- AuAgSn4 (P4/mmm): DFT-LDA (remark: doubtful: it includes the strain energy of another functional's geometry) energy relative to the Imma structure 3.86 meV/atom
- Na2BrI (R-3m): DFT-LDA energy relative to the Imma structure -6.69 meV/atom
- VRe (No. 11): HSE (remark: doubtful: it includes the strain energy of another functional's geometry) energy relative to the Imma structure 72.81 meV/atom